DFT results

At the RPBE level, the (110) surface of FeCo3Al2 (space group P4/mmm) shows a work function Φ of 4.65 eV.
At the DFT (r2SCAN) level, an IrCr2(331) slab (space group Fd-3m) (nonmagnetic calculation) shows a work function Φ of 4.62 eV.
At the DFT (r2SCAN) level, a V3Te(221) slab (space group Pm-3n) shows a work function Φ of 3.80 eV.
At the DFT (r2SCAN) level, an AuNb6Ta(201) slab (space group Pm-3) shows a work function Φ of 4.19 eV.